DFT results

Calculations on a nanosheet of Zr4S7Se [No. 8] (1L nanosheet) with LDA yield a cleavage energy of 0.30 J m-2.

Calculations on Ta7In [Cmmm] with HSE06 yield a heat of formation of -0.03 eV per atom.

Calculations on Ni3Sn-type InTi3 with r²SCAN+SOC yield a mean density of states in a window of roughly ±0.4 eV centred on EF of 1.122 states/eV per atom.

With HSE06, we obtain for SnGe4Se2Te3 [R3m] a theoretical widest DOS gap near the Fermi level EF of 0.271 eV and a theoretical HOMO-LUMO energy gap ΔEHL of 0.271 eV.